Calculated properties

Task: estimate the r²SCAN+rVV10 result for the reaction Cl* → Cl(g) (desorption of a radical) at a surface As atom on otherwise clean InAs(001)-β2(2×4) (a neighbouring As bears nothing, the dimer is a top one, 2.96 nm² cell) (remark: not checked against measurements).
Answer: desorption energy 2.05 eV

Task: estimate the r²SCAN+rVV10 result for the reaction Cl* → Cl(g) (desorption of a radical) at a surface Ga atom on otherwise clean GaSb(110) (a neighbouring Sb bears nothing, 1.58 nm² cell) (remark: not checked against measurements).
Answer: desorption energy 2.99 eV